Computed values

We ran r2SCAN on an O atom (bonded to 3 Ga; 2.98 Å from the defect) at an O vacancy (charge 0; the missing O was bonded to 3 Ga; nearest metals Ga at 1.6 Å, Ga at 1.6 Å, Ga at 3.0 Å, Ga at 3.1 Å and Ga at 3.8 Å) in amorphous Ga2O3 (remark: not checked against measurements; a learned potential made the glass; with the core hole its sign may differ) and found that its initial-state O 1s binding-energy shift (relative to its element's mean in the defect-free film) is 0.37 eV and its initial-state O 1s binding-energy shift (relative to the same atom without the defect) is -0.14 eV.
We ran HSE06 on a carbon divacancy (V_{C}–V_{C}) in 4H-silicon carbide (4H polytype, charge -1, spin 1/2, on the quasi-cubic site of C and the quasi-cubic site of C, about C1 symmetry, nucleus: Si with 3 C at 1.88 to 1.89 Å, with the most spin) (remark: the isotropic part lacks core polarization) and found that its principal ²⁹Si hyperfine value (smallest in size) is -369 MHz, its principal ²⁹Si hyperfine value (middle in size) is -370 MHz and its principal ²⁹Si hyperfine value (largest in size) is -507 MHz.
We ran harmonic transition-state theory on optB88-vdW//rev-vdW-DF2 on the reaction Cu(dmap)2* → Cu(CH3N(CH3)CH2CH(CH2)O)(dmap)* + H* on Al-terminated θ-CuAl2(001) precovered with 15.9 Al per nm² (1.83 nm² cell, dmap: 1-dimethylamino-2-propoxide) (remark: the same calculation in rev-vdW-DF2 missed its lab check on clean surfaces' barriers; an adsorbed state may be short-lived; the surface itself rearranges; only an estimate, as no saddle converged; may be too fast, as any rise to the separated fragments isn't counted) and found that its log10 of the forward rate constant in s⁻¹ (200 °C) is -11.3, its log10 of the forward rate constant in s⁻¹ (300 °C) is -7.4 and its log10 of the forward rate constant in s⁻¹ (400 °C) is -4.6.
When the reaction C4H10O3P* + H* → C4H10 + HO3P* at a full inhibitor layer of butylphosphonic acid (bound by BuPO3H2 + OH* → PC4H10O3* + H2O; 3.4 per nm²) on amorphous SiO2 with 4.1 OH per nm² (1.45 nm² cell) is calculated with HSE06-D3(BJ)//r²SCAN+rVV10 (remark: r2SCAN+rVV10 missed its lab check on layers' densities and losses; one patch of a glass that a learned potential made; the slab has a lower form), the activation barrier is 3.50 eV.
We ran HSE06 on r²SCAN geometries on an O atom (of a hydroxyl; neighbours In at 2.19 Å (which has 6 O), In at 2.19 Å (6 O), In at 2.42 Å (3 O); H at 0.983 Å; 0.98 Å from the defect) at interstitial H (charge -1; as a hydroxyl; nearest metals In at 2.6 Å, In at 2.7 Å, Ga at 2.8 Å, In at 2.8 Å and In at 3.0 Å) in non-crystalline InGaZnO4 formed by cooling at 270 kelvin per picosecond (remark: such values missed their lab check; a learned potential made the glass; metals trap two of the electrons, and in HSE06 such forms are almost never as stable as charge +1; includes a lasting rearrangement of the glass) and found that its quadrupole coupling C_Q of ¹⁷O is -5.60 MHz and its field-gradient asymmetry η is 0.82.
When an adlayer of CH on Ir(111) (1.03 nm² cell) is calculated with rev-vdW-DF2, the mean formation energy per adsorbate (13.6 per nm², against CH4(g) and H2(g)) is 1.02 eV and the mean formation energy per adsorbate (15.5 per nm², against CH4(g) and H2(g)) is 1.17 eV.
When the gas-phase dissociative ionization e⁻ + Zn(NHMe)2 → Zn(NHMe) + NHMe⁺ (rearranged) + 2 e⁻ is calculated with CCSD(T)//ωB97X-D3(BJ) (remark: not checked against measurements), the thermochemical threshold energy at 0 K is 9.42 eV.
When the CH3C(CH3)N + O → CH3C(CH2)N + OH reaction with all species adsorbed on Mo(110) is calculated with RPBE//rev-vdW-DF2, the activation barrier from the separately adsorbed reactants is 1.42 eV.
When P42/nmc ZrO2 containing 12.5 cation% Gd, 6.25 cation% Ti and compensating vacancies on 3.12% of O sites (zero stress, one Zr26Gd4Ti2O62 special quasirandom structure (SQS)) is calculated with PBEsol (remark: not checked against measurements; the tetragonal cell has distorted in this method), the shortest edge of the pseudocubic cell is 5.104 Å, the middle edge of the pseudocubic cell is 5.126 Å and the longest edge of the pseudocubic cell is 5.163 Å.
We ran LAK ΔSCF on r²SCAN geometries on an In atom (with a share of the trapped electrons; neighbours O at 2.16, 2.17, 2.26 and 2.27 Å; nearest metal In at 2.79 Å; 3.98 Å from the defect) at interstitial H (charge -1; as a hydroxyl; nearest metals Zn at 2.4 Å, Zn at 2.5 Å, In at 2.8 Å, In at 2.9 Å and In at 2.9 Å) in amorphous In-Ga-Zn oxide (In:Ga:Zn = 2:2:1) (remark: not checked against measurements; a learned potential made the glass; metals trap two of the electrons, and in HSE06 such forms are almost never as stable as charge +1; includes a lasting rearrangement of the glass; without the cell's charged background, about 0.2 eV higher per unit of positive charge) and found that its core-level In 3d binding-energy shift (relative to its element's mean in the defect-free film) is -0.46 eV.
We ran r²SCAN+rVV10 on the reaction H2O(g) → O(surface) + H2(g) on Cl-terminated Si0.5Ge0.5(100)-(2×1) (one Cl per dimer atom) after adsorption of 19.6 O atoms/nm² (in-plane supercell area: 1.23 nm2) (remark: this method missed its lab check on metals; a rebuilt layer, which a real surface needn't reach; one random arrangement of the alloy) and found that its mean reaction energy (from zero up to this coverage) is -1.44 eV.
When gaseous Cu(CO)3⁻ (singlet, anion of: tricarbonylcopper) is calculated with ωB97X-D3(BJ), the zero-point energy is 0.609 eV, the lowest harmonic wavenumber is 53 cm-1 and the highest harmonic wavenumber is 2040 cm-1.
When gaseous Y(SH)3 (name: tris(sulfanyl)yttrium) is calculated with ωB97M-V//ωB97X-D3(BJ), the S 3p share of the orbital emptied by vertical ionization is 98 % and the root-mean-square radius of the orbital emptied by vertical ionization is 2.7 Å.
We ran r²SCAN on r²SCAN+rVV10 geometries on Y dopant on the Hf site at the 180° (010) domain wall in orthorhombic Pca2_1 HfO2 (with the tetragonal pattern reversed and the polar layers in register, which is locally Pbca, at +1% biaxial strain across the polar axis, charge -1, defect at (0, 0, 0) of the non-polar parent's cell, one defect per 53 Å² of wall) (remark: not checked against measurements; uncorrected for its images' field, which can attract the wall) and found that its binding energy to the wall (positive if they attract) is 0.053 eV and its size of its energy difference between the two domains is 0.000 eV.
We ran r²SCAN-D4//ωB97X-D3(BJ) on Cl⁻ production by DEA to gas-phase SbCl2I with SbClI as the neutral fragment (remark: not checked against measurements) and found that its thermochemical threshold energy at 0 K is -0.28 eV.
When antipolar orthorhombic Pbca ZrO2 with an erbium cation fraction of 18.8% and a compensating oxygen-vacancy concentration of 4.69% of O sites (zero stress, one Zr26Er6O61 special quasirandom structure (SQS)) is calculated with r²SCAN+rVV10 (remark: not checked against measurements; the antipolar phase is strongly distorted; a more distorted form of the stress-free antipolar phase is lower), the shortest edge of the pseudocubic cell is 5.097 Å, the middle edge of the pseudocubic cell is 5.155 Å and the longest edge of the pseudocubic cell is 5.251 Å.
When polar orthorhombic (Pca21) Hf0.5Zr0.5O2 with Zn on 3.12% of the cation sites and compensating vacancies on 1.56% of the O sites ((111) film, equibiaxial strain 0%, one SQS realization, cell contents Zr16Hf15ZnO63) is calculated with HSE06 on r²SCAN+rVV10 geometries (remark: not checked against measurements), the calculated band gap (counting any defect levels) is 5.14 eV.
We ran ωB97X-D3(BJ) on the gas-phase silylation SiH2I2 + SiH4 → SiH3SiH2I + HI and found that its Si-Si distance (new bond in the first product) is 2.32 Å, its Si-Si Mayer bond order (new bond in the first product) is 0.94, its Hirshfeld charge on the Si at the reaction site in the first product is 0.19 e, its H-I distance (new bond in the second product) is 1.61 Å and its H-I Mayer bond order (new bond in the second product) is 0.99.
We ran r²SCAN+rVV10 on rev-vdW-DF2 geometries on an ordered monolayer of the thiol C2H6S (R-SH → RS* + ½ H2, R = ethyl) on clean TiN(100) surface (3.2 molecules/nm², 2 per cell) (remark: this kind of calculation missed its lab check; such changes were mostly too negative) and found that its change in work function on coating is 0.93 eV.
When an In atom (bonded to 6 O; 3.84 Å from the defect) at an O vacancy (charge 0; the missing O was bonded to 4 In; nearest metals In at 2.1 Å, In at 2.2 Å, In at 2.6 Å, In at 2.7 Å and Zn at 3.3 Å) in amorphous In-Zn mixed oxide with a molar In-to-Zn ratio of 5:1 is calculated with HSE06 on r²SCAN geometries (remark: such values missed their lab check, which had only other elements; a learned potential made the glass; the structure isn't a minimum in HSE06), the quadrupole coupling C_Q of ¹¹⁵In is 200 MHz.
We ran r²SCAN+rVV10 on the etch step *CuF + *F → CuF2(g) (the Cu is an adatom, and takes F from the terrace) on F-covered Cu(100) (8.9 F atoms per nm² on the terrace) (in-plane supercell area: 1.01 nm2) (remark: not checked against measurements; the saddle may be that of another motion) and found that its activation barrier is 0.02 eV and its reverse barrier (from the adsorbed products) is 0.61 eV.
We ran HSE06-D3//r²SCAN+rVV10 on CoCp(CO)2 adsorbed on hydroxylated rutile SnO2(110), with 4.7 terminal OH and 4.7 bridging OH per nm² (molecular adsorbate, areal density 0.78 nm⁻²) (remark: not checked against measurements; the gap nearly closes, so it's sensitive to the cell and method; depends on the slab's thickness) and found that its adsorption energy (negative if bound) is -0.67 eV.
When a body-centered cubic W0.25Ta0.75 random alloy midway through 1/2[1-11] slip on the (110) plane (before any segregation) is calculated with r2SCAN (remark: rough), the expansion normal to the fault is 0.17 Å.
We ran optB88-vdW on rev-vdW-DF2 geometries on an ordered monolayer of the thiol C6H6S (R-SH → RS* + ½ H2, R = phenyl) on bare W(110) (3.54 molecules per nm², 1 per cell) (remark: this kind of calculation missed its lab check; such changes were mostly too negative; noisy by about 0.05 eV) and found that its change in work function on coating is -1.37 eV.